Compound	Case	Method	Remark	Result
bare Ru(0001)	reaction SiH2(NEt2)2 → C8H21N2Si* + H* (by C-H scission; SiH2(NEt2)2 = bis(diethylamino)silane), 1.57 nm² cell	RPBE//r2SCAN+rVV10	not checked against measurements; other bonds change too	final-state energy with products adsorbed, relative to reactants at infinite separation -1.06 eV
the reaction Rh(C2H4)* → Rh* + C2H4* on Rh(211)	-	optB88-vdW//rev-vdW-DF2	this method puts whole depositions too far uphill	ΔE_rxn (species adsorbed separately) -0.01 eV